Calculated properties

According to DFT (r2SCAN), HfTi2TaNbC5 (space group Cm) has a shear modulus of 211 GPa and a Young's modulus of 507 GPa.
At the DFT (r2SCAN) level, intermetallic Pd2MnIn (space group Fm-3m, No. 225) (remark: the magnetic order is undecided) shows a largest atomic moment of 4.22 μB, a magnetisation of 0.80 T, a size of the spin polarisation at Fermi level of 18 % and a lead of parallel spins over the best other order of 1 meV per magnetic atom. When it is measured, the ordered moment is 4.3 μB (cubic, for Mn, 4.2 K).